Simulation summary

Calculations on Al solute at the Σ7(321)[1̄11] STGB of fcc Cu (X_Cu substitutional at the GB, distance to GB plane 3.0 Å, one X atom per 0.96 nm²) with r²SCAN (remark: this method missed its lab check) yield a segregation energy from a substitutional site in bulk Cu (negative if bound) of 0.00 eV.